Task: estimate the ωB97X-D3(BJ) result for the pre-reaction adduct of MoOF₄ with the OSiH₂OSiH₂ ring en route to MoO(OSiH₂OSiH₂F)F₃ in the gas phase (singlet; second reactant: a molecular model of a siloxane ring of two Si; surface modeled: silica).
Answer: distance between the Mo and F atoms whose bond is broken in the reaction 1.87 Å, Mayer bond order of the reaction's scissile Mo–F bond 0.84, distance between the Si and O atoms whose bond is broken in the reaction 1.70 Å, Mayer bond order of the reaction's scissile Si–O bond 0.86, molybdenum–oxygen distance for the bond that the reaction forms 2.30 Å and MBO of the Mo–O bond that forms in the reaction 0.23

Task: estimate the LDA on r2SCAN+rVV10 geometries result for an MFM capacitor at V = 0 (film: Pca21 HfO₂ (001), both electrodes: W (110)) (8 cation layers thick, bcc W strained to match the film, single domain with abrupt interfaces, polarization relative to cubic fluorite) (remark: the same calculation in r2SCAN+rVV10 missed its lab check; includes any change in the interface's bonding).
Answer: ΔΦB for electrons (P away from electrode − P toward electrode) -0.25 eV

Task: estimate the DFT (PBEsol) result for cubic TaN (tantalum nitride) in Fm3̄m, no. 225 (under uniaxial tension along [111], all other stress components relaxed) (remark: in r2SCAN the structure is unstable, or nearly so, even before it's strained).
Answer: true stress at 15% elongation 21.6 GPa, true stress at 17.5% elongation 28.2 GPa, true stress at 20% elongation 36.3 GPa, true stress at 22.5% elongation 45.1 GPa, true stress at 25% elongation 54.0 GPa and true stress at 27.5% elongation 62.5 GPa

Q: What does optB88-vdW//rev-vdW-DF2 give for the reaction Ru(dmbd)* + O* → Ru* + CH3C(CH2)C(CH2)(CH3)O* on Ru(0001) (dmbd: 2,3-dimethylbutadiene) (remark: the same calculation in rev-vdW-DF2 missed its lab check; the saddle is only one stage's, and another may be higher; DFT didn't follow the whole path)?
A: The activation energy relative to the separately adsorbed reactants is 2.70 eV.

Task: estimate the B3LYP-D4/C-PCM result for the fifth transition state in the aqueous cleavage of the Si-O bond of Si(NHSiH3)2(OH)-OSiH3 (a cluster model of silicon oxynitride) by H3PO4 (3 further explicit waters, etchant at 1 mol/L, associative path; at this point: Si-O breaks and H transfer).
Answer: interatomic distance r(Si-O) for the bond to the departing group 2.622 Å and abs(ν_imag) 88 cm^-1

Q: What does scalar-relativistic r2SCAN give for the isolated neutral C–I diatomic system (lowest electronic state found, relative to the separated-atom limit) (remark: not checked against measurements)?
A: The interaction energy at a separation of 0.2 Å is 6048.5 eV, the interaction energy at a separation of 0.25 Å is 3757.7 eV, the interaction energy at a separation of 0.3 Å is 2474.4 eV, the interaction energy at a separation of 0.35 Å is 1722.0 eV, the interaction energy at a separation of 0.4 Å is 1249.0 eV and the interaction energy at a separation of 0.45 Å is 926.2 eV.

Q: What does optB88-vdW//rev-vdW-DF2 give for PH₂* dissociation to PH* + H* on the CoAl(110) surface exposing both Al and Co (remark: the same calculation in rev-vdW-DF2 missed its lab check)?
A: The activation energy from the adsorbed reactant is 0.30 eV.

Task: estimate the r2SCAN meta-GGA result for an O atom (neighbours Ga at 1.89 Å (which has 4 O), Zn at 1.99 Å (4 O), Zn at 2.12 Å (4 O), In at 2.25 Å (4 O); 5.79 Å from the defect) at an O vacancy holding one H (charge 0; as H on metal; the missing O was bonded to 2 In and 1 Ga; nearest metals Ga at 2.1 Å, Ga at 2.3 Å, In at 2.5 Å, In at 2.7 Å and In at 3.4 Å) in InGaZnO₄ in the amorphous phase (remark: not checked against measurements; a learned potential made the glass; it may ionize in a larger cell; this form is never the stable one in HSE06).
Answer: ¹⁷O isotropic hfcc -147 MHz, smallest-magnitude ¹⁷O A-tensor principal component -137 MHz, principal ¹⁷O hyperfine coupling constant of intermediate magnitude -137 MHz and largest-magnitude principal component of the oxygen-17 hyperfine interaction -168 MHz

Task: estimate the DFT (PBEsol) result for a single Ir adatom on Ir(110)-(1×2), with missing rows (remark: the same calculation in r2SCAN+rVV10 missed its lab check on barriers).
Answer: lowest hopping diffusion barrier 1.337 eV and second-lowest directional hopping barrier for surface diffusion 1.606 eV

Q: What does harmonic transition-state theory on RPBE//rev-vdW-DF2 give for the reaction AlCpI* → Al(Cp)* + I* on Al-terminated Al3Ti(110) (remark: only an estimate, as no saddle converged)?
A: The lg(k_fwd/s⁻¹) at 200 °C is 8.2, the lg(k_fwd/s⁻¹) at 300 °C is 8.9, the lg(k_fwd/s⁻¹) at 400 °C is 9.4 and the 300 °C reverse rate constant per site at unit coverages, log10(k/s⁻¹) is 7.5.

Q: What does r2SCAN+rVV10 give for NH₂ on the (111) face of fluorinated bixbyite Y₂O₃ with 3.1 bridging F/nm² (intact molecule, surface coverage 0.52 nm^-2)?
A: The Bader charge on the adsorbate (net, positive for electron loss) is -0.11 e, the E_vac(after adsorption) − E_vac(before adsorption) is -0.19 eV and the adsorbate spin magnetic moment from Hirshfeld partitioning (absolute value) is 0.77 Bohr magnetons.

Q: What does rev-vdW-DF2 give for Ni(tmeda)Cl₂* + Al(C₂H₅)₂* → Ni(tmeda)Cl* + Al(C₂H₅)₂Cl* on the Al/Ni-terminated NiAl(110) surface (tmeda: tetramethylethylenediamine) (remark: further bonds break past the saddle)?
A: The breaking Ni-Cl bond distance at the TS is 2.56 Å, the Cl-Al separation at the saddle point for the nascent bond is 2.66 Å, the abs(ν_imag) at the TS, rigid slab is 41 cm^-1, the Q_ads^TS (Bader, net) is -0.22 e and the ΔE_ZPE‡ for the forward reaction is 0.00 eV.

Task: estimate the optB88-vdW//r2SCAN+rVV10 result for the reaction SiMe3(NEt2) → C7H18NSi* + H* (by C-H scission, on the surface's metal atoms; SiMe3(NEt2) = (diethylamino)trimethylsilane) on clean (100) surface of TiN (simulation cell cross-section 1.16 nm²) (remark: not checked against measurements).
Answer: energy change from isolated reactants to adsorbed products, surface annealed -0.14 eV

Q: What does PBEsol on r2SCAN+rVV10 geometries give for Mg-substituted rutile TiO₂ (8-f.u. supercell, 1 Mg_Ti, 1 oxygen vacancy) (most stable ordering identified (Cm), optimized at zero stress, undistorted rutile axes labeled so that a ≤ b) (remark: this method missed its lab check)?
A: The high-frequency dielectric constant along a is 6.05, the ion-clamped dielectric constant along b is 6.05 and the clamped-ion dielectric constant in the c direction is 6.85.

Q: What does r2SCAN ΔSCF give for P on Si's site next to interstitial O in 4H-SiC in P63mc (4H polytype, charge -1, on the Si site with 4 C at 1.88 to 1.89 Å, atom: O with 1 P at 1.77 Å, 3 Si at 1.78 to 1.80 Å and 5 C at 2.27 to 2.32 Å, part of the defect) (remark: such values missed their lab check)?
A: The O 1s BE shift referenced to the oxygen-on-carbon defect with charge +2 is -3.95 eV, the initial-state component of the O 1s XPS chemical shift, referenced to oxygen substituting for carbon in the +2 charge state is -4.68 eV and the O 1s XPS shift due to final-state effects (referenced to oxygen substituting for carbon in the +2 charge state) is 0.73 eV.

Q: What does HSE06 on r2SCAN geometries give for the metal with the most spin at an O vacancy (charge +1) in amorphous multicomponent oxide with In, Ga and Zn cations in a mole ratio of 5:1:3 (remark: not checked against measurements; a learned potential made the glass; this method's Ga and In couplings were 30 to 70% too small in two measured radicals; the isotropic part lacks core polarization; such forms are almost never the stable ones; most sites may ionize in a larger cell; some sites aren't minima in HSE06; some sites ionize in HSE06)?
A: The isotropic ¹¹⁵In hyperfine coupling (mean over 7 sites where that is In) is 2645 MHz, the ¹¹⁵In contact hyperfine constant (min over sites where that atom is In, N = 7) is 863 MHz, the Fermi-contact term of the ¹¹⁵In hyperfine interaction (highest value among 7 sites where that atom is In) is 4430 MHz, the scatter (1σ) of the isotropic ¹¹⁵In hyperfine coupling (over 7 sites where that is In) is 1360 MHz, the isotropic ¹¹⁵In hyperfine coupling (mean over the 4 sites where it's bonded to 4 O) is 2726 MHz and the isotropic ¹¹⁵In hyperfine coupling (mean over the 3 sites where it's bonded to 5 O) is 2538 MHz.